Simulation summary

Task: estimate the DFT-r2SCAN result for Cl6 Li1 Rb2 Tl1 in Fm-3m.
Answer: lowest optical phonon at the zone centre (negative if imaginary) -35.96 cm⁻¹, mean electronic relative permittivity 3.078, long-wavelength refractive index (mean over directions) 1.754 and birefringence (extraordinary less ordinary index) 0.000

Task: estimate the DFT-r2SCAN result for Cd1 Hg1 Te2 in R3m.
Answer: lowest optical phonon at the zone centre (negative if imaginary) 18.22 cm⁻¹

Task: estimate the PET-MAD-S 1.6 (machine-learned potential) result for Pd2Al in Cmc21 (on the lattice of Au2Al).
Answer: lowest optical phonon at the zone centre (negative if imaginary) 64.72 cm⁻¹

Task: estimate the PET-OMat-S (machine-learned potential) result for Bi1 Li1 Rb2 in Cmcm.
Answer: lowest optical phonon at the zone centre (negative if imaginary) 35.02 cm⁻¹

Task: estimate the DFT-HSE06 result for Sc2SiGe in Amm2 (+1.12% shear strain between [010] and [001]).
Answer: lowest optical phonon at the zone centre (negative if imaginary) 153.0 cm⁻¹

Q: What does LDA+U give for Cr2 S3 Se1 in P3m1 (at 8 GPa)?
A: The lowest optical phonon at the zone centre (negative if imaginary) is 62.36 cm⁻¹.

Q: What does DFT-HSE06 give for Ga3AlN4 in R3m (+1.6% uniaxial strain along [11-20], other dimensions held)?
A: The lowest optical phonon at the zone centre (negative if imaginary) is 108.7 cm⁻¹.

Task: estimate the DFT-PBEsol result for Li2 Na1 Rb1 Te2 in P4mm.
Answer: lowest optical phonon at the zone centre (negative if imaginary) 61.00 cm⁻¹, mean electronic relative permittivity 4.764 and long-wavelength refractive index (mean over directions) 2.183

Q: What does EAM (force field) give for Mo1 Ta2 W4 in R-3m (-0.8% uniaxial strain parallel to [0001])?
A: The lowest optical phonon at the zone centre (negative if imaginary) is 112.5 cm⁻¹.

Task: estimate the r²SCAN+D3(BJ) result for F2 Fr1 K1 in R-3m.
Answer: lowest optical phonon at the zone centre (negative if imaginary) 68.83 cm⁻¹, mean electronic relative permittivity 2.288, long-wavelength refractive index (mean over directions) 1.513 and birefringence (extraordinary less ordinary index) -0.033

Task: estimate the PET-OMAD-S (machine-learned potential) result for As2 Ga4 In1 P3 in R3m.
Answer: lowest optical phonon at the zone centre (negative if imaginary) 39.24 cm⁻¹

Task: estimate the DFT-PBEsol result for Cd4 S1 Se3 Te2 Zn2 in C2.
Answer: lowest optical phonon at the zone centre (negative if imaginary) 37.79 cm⁻¹

Task: estimate the DFT-PBEsol result for In2 Lu1 N4 Sc1 in Cmmm.
Answer: lowest optical phonon at the zone centre (negative if imaginary) 97.75 cm⁻¹

Task: estimate the DFT-HSE06 result for LaGa2 in I41/amd.
Answer: lowest optical phonon at the zone centre (negative if imaginary) 60.96 cm⁻¹

Q: What does PET-OMat-S (machine-learned potential) give for C1 Hf1 N3 Zr3 in Pmm2?
A: The lowest optical phonon at the zone centre (negative if imaginary) is 119.0 cm⁻¹.

Q: What does PBEsol+D3(BJ) give for Ag2 Pb1 S4 Zn1 in I-4?
A: The lowest optical phonon at the zone centre (negative if imaginary) is 17.72 cm⁻¹.

Q: What does PET-OMAD-S (machine-learned potential) give for Cd2 Hg1 Mg1 Se4 in I-42m?
A: The lowest optical phonon at the zone centre (negative if imaginary) is 32.15 cm⁻¹, the mean lattice thermal conductivity at 300 K is 1.614 W/(m K), the lattice thermal conductivity across the c axis at 300 K is 1.704 W/(m K), the lattice thermal conductivity along the c axis at 300 K is 1.434 W/(m K) and the mean lattice thermal conductivity at 300 K with a single isotope of each element is 1.623 W/(m K).

Task: estimate the PET-MAD-S 1.6 (machine-learned potential) result for Au1 Ba1 Ga1 Sr1 in R3m.
Answer: lowest optical phonon at the zone centre (negative if imaginary) 56.50 cm⁻¹

Q: What does MACE-MPA-0 (machine-learned potential) give for C4 Hf3 Nb1 in Cmmm?
A: The lowest optical phonon at the zone centre (negative if imaginary) is 124.0 cm⁻¹.

Q: What does DFT-PBEsol give for BaNiCu2 in R-3m?
A: The lowest optical phonon at the zone centre (negative if imaginary) is 48.89 cm⁻¹, the resistivity from phonons at 300 K (in the basal plane) is 9.084 μΩ cm, the resistivity from phonons at 300 K (along c) is 33.14 μΩ cm, the electron-phonon coupling constant λ is 0.210 and the electrons' mean free path at 300 K is 11.30 nm.

Task: estimate the DFT-PBEsol result for Ag1 Cs2 Se4 Ta1 in Fddd.
Answer: lowest optical phonon at the zone centre (negative if imaginary) 14.33 cm⁻¹, mean electronic relative permittivity 4.579 and long-wavelength refractive index (mean over directions) 2.140

Q: What does DFT-r2SCAN give for Mg4 N6 P1 Ta1 in Cm?
A: The lowest optical phonon at the zone centre (negative if imaginary) is 169.7 cm⁻¹, the mean electronic relative permittivity is 4.529 and the long-wavelength refractive index (mean over directions) is 2.128.

Q: What does PET-OMat-S (machine-learned potential) give for Co2FeSi in Fm-3m (+0.75% biaxial strain in the (001) plane)?
A: The lowest optical phonon at the zone centre (negative if imaginary) is 204.8 cm⁻¹.

Task: estimate the DFT-PBEsol result for Mg1 O5 Ti1 Zr1 in Cmc2_1 (at 4 GPa).
Answer: lowest optical phonon at the zone centre (negative if imaginary) 97.53 cm⁻¹, mean electronic relative permittivity 4.508 and long-wavelength refractive index (mean over directions) 2.123

Task: estimate the DFT (LDA) result for In1 N1 O1 Zn1 in Pmc2_1.
Answer: lowest optical phonon at the zone centre (negative if imaginary) 75.63 cm⁻¹

Q: What does DFT-r2SCAN give for SrPbF6 (strontium hexafluoroplumbate(IV)) in R-3?
A: The lowest optical phonon at the zone centre (negative if imaginary) is 89.21 cm⁻¹, the mean electronic relative permittivity is 2.622, the long-wavelength refractive index (mean over directions) is 1.619 and the birefringence (extraordinary less ordinary index) is 0.077.

Task: estimate the SG4 result for MoRu3Al2 in P4/mmm.
Answer: lowest optical phonon at the zone centre (negative if imaginary) 122.6 cm⁻¹

Q: What does DFT-r2SCAN give for Mg3 O6 Sc2 in R3m?
A: The lowest optical phonon at the zone centre (negative if imaginary) is 83.16 cm⁻¹, the mean electronic relative permittivity is 3.408, the long-wavelength refractive index (mean over directions) is 1.846 and the birefringence (extraordinary less ordinary index) is -0.062.

Q: What does DFT (LDA) give for Mg2ScPb in P4/mmm?
A: The lowest optical phonon at the zone centre (negative if imaginary) is 128.8 cm⁻¹.

Task: estimate the DFT-PBEsol result for Hf4 Pt1 Zn1 in P4/mmm.
Answer: lowest optical phonon at the zone centre (negative if imaginary) 66.74 cm⁻¹, resistivity from phonons at 300 K (in the basal plane) 35.54 μΩ cm, resistivity from phonons at 300 K (along c) 51.63 μΩ cm, electron-phonon coupling constant λ 0.500 and electrons' mean free path at 300 K 4.010 nm

Q: What does DFT-r2SCAN give for Ag2 Ca1 Cu2 Si4 Sr1 in C222?
A: The lowest optical phonon at the zone centre (negative if imaginary) is 76.87 cm⁻¹.

Q: What does r²SCAN+rVV10 give for Sn3Ge2Se10 in P-3m1 (remark: doubtful: it relaxed to a cell whose proportions differ from the given one's by over 8%)?
A: The lowest optical phonon at the zone centre (negative if imaginary) is 12.63 cm⁻¹.